## LiNbO3-type zinc metagermanate (R3c), -1% uniaxial strain along [11-20]
r2SCAN meta-GGA results
cell volume per atom: 9 A^3/atom

## Zr<sub>2</sub>GaP (Cmcm)
HSE06 hybrid DFT results
cell volume per atom: 19 A^3/atom

## MgPtAgIn (F-43m), on the lattice of MgPtCuIn
r2SCAN meta-GGA results
remark: doubtful: two programs disagree under PBEsol
total EPC strength λ: 0.302

## NbTa<sub>3</sub>CN<sub>3</sub> (P3m1)
WC results
mean density of states in a window of roughly ±0.2 eV centred on E<sub>F</sub>: 0.344 states/eV per atom